First-principles data

DFT-PBEsol predicts that the (001) surface of Mo (Im-3m) (7.9 Å film) has a density of states within about 0.2 eV of the Fermi level of 1.381 states/eV per atom.
DFT-PBEsol predicts that the neutral V<sub>O</sub> defect (site 3 of 4) in ordered Hf<sub>0.5</sub>Zr<sub>0.5</sub>O<sub>2</sub> (Pmmn) (pure-element reservoirs, 48-atom supercell) (remark: doubtful: it includes the strain energy of another functional's geometry) has a formation energy of 6.32 eV.